Computed values

## NiSi2 in Fm-3m, W impurity, chemical potentials bounded by the elemental phases or spontaneous vacancy formation, competing compounds not considered
PBEsol on r2SCAN geometries results
remark: the same calculation in r2SCAN missed its lab check
activation energy for Ni-vacancy-mediated diffusion at equilibrium under Ni-rich conditions, referenced to the most stable site: 7.03 eV
equilibrium activation energy for diffusion by the Ni vacancy mechanism, relative to its most stable site (Si-rich limit): 4.32 eV

## Ni2Si in Pnma, dissolved Na, rich limits set by the pure elements or spontaneous vacancies, ignoring other compounds
optB86b-vdW on r2SCAN geometries results
remark: the same calculation in r2SCAN missed its lab check
activation energy for Ni-vacancy-mediated diffusion at equilibrium under Ni-rich conditions, referenced to the most stable site: 3.58 eV
equilibrium activation energy for diffusion by the Ni vacancy mechanism, relative to its most stable site (Si-rich limit): 1.50 eV

## Ni2Al3 in P-3m1, Sc impurity, chemical potentials bounded by the elemental phases or spontaneous vacancy formation, competing compounds not considered
optB86b-vdW on r2SCAN geometries results
remark: the same calculation in r2SCAN missed its lab check; may not be converged with the cell's size; this route is in doubt
activation energy for Ni-vacancy-mediated diffusion at equilibrium under Ni-rich conditions, referenced to the most stable site: 6.42 eV
equilibrium activation energy for diffusion by the Ni vacancy mechanism, relative to its most stable site (Al-rich limit): 2.31 eV